Simulation summary

| Crystal | Symmetry | Functional | MAE density [MJ/m³] | MCA energy [meV per magnetic atom] | Anisotropy field [T] | Magnetic hardness parameter | Theoretical maximum energy product [kJ/m³] | Spin magnetization [T] |
|---|---|---|---|---|---|---|---|---|
| NiRh3Pt4 | I4/mmm | r²SCAN+SOC | 2.52 | 0.60 | 13 | 3.54 | 50 | 0.50 |